Computed values

| compound | symmetry | functional | formation energy per atom [eV/atom] |
|---|---|---|---|
| AgCa<sub>2</sub>CuP<sub>2</sub> | P-6m2 | PET-MAD-S 1.6 (machine-learned potential) | -0.90 |